DFT results

revPBE predicts that HfO2 (space group P42/nmc) has an average electron effective mass of 0.90 m_e.
rev-vdW-DF2 gives HfMoTe4 (space group P-6m2) (on the lattice of TiMoTe4) a mean NN distance of 2.797 angstrom and an average distance from the Hf site to its 6 nearest neighbors of 2.850 angstrom.
LDA predicts that Pb2SnTiO6 (space group P4/mmm, no. 123) (pressure: 6 GPa) has a volume of 12.3 Å³ per atom.
rVV10 gives Fe2AsBr (space group P3m1, no. 156) (pressure: 4 GPa) a density of states at the Fermi level of 0.799 states/eV per atom, a mean magnitude of the group velocity on the Fermi surface of 1.235 10⁵ m/s and a highest spin magnetic moment among all atomic sites of 1.914 μB.
PBE predicts that ordered Sn0.25Si0.25Ge0.5 (space group P-4m2, no. 115) has an elastic tensor component C44 of 45.51 GPa, a Voigt-Reuss-Hill Poisson ratio ν_VRH of 0.226, a theoretical Vickers hardness (H_v, empirical model) of 5.668 GPa, an isotropic aggregate V_P of 4.750 km s⁻¹, a transverse wave speed c_T in a polycrystalline solid of 2.826 km s⁻¹ and an elastic-constant Debye temperature T_D of 315.3 K.
PBE+U predicts that Tl5HgVO6 (space group P-31c, no. 163) has a cell length a of 6.158 angstrom and a c lattice constant of 14.24 angstrom.
PBEsol gives Pb3S2Se (space group Immm, no. 71) (uniaxial ε_[100] = +1.5%, ε_⊥ = 0) a lowest ω_opt(Γ) (< 0 if imaginary) of 27.16 1/cm.
PBE predicts that MnGaGe (space group P4/nmm) (+1% biaxial strain in the (100) plane) has a density of states within about 0.2 eV of the Fermi energy of 0.552 states/eV per atom, a highest spin magnetic moment among all atomic sites of 2.074 μB, a strain energy per atom of 0.824 meV per atom and a half-trace of the in-plane stress tensor (compression negative) of 1.323 GPa. Experiment gives unstrained MnGaGe (Cu2Sb type, P4/nmm) an ordered moment of 1.66 μB (for Mn, M(I) site).